{"compound": "CuNi4Sc5", "space_group": "P4/mmm", "method": "DFT (r2SCAN)", "wavelength (dip in reflectance) [nm]": 560, "reflectance (dip in reflectance) [%]": 31}
{"compound": "Co9NbTa2", "space_group": "R-3m", "method": "DFT (r2SCAN)", "quadrupole coupling size (Nb) [MHz]": 14.0, "highest NQR line (Nb) [MHz]": 2.34}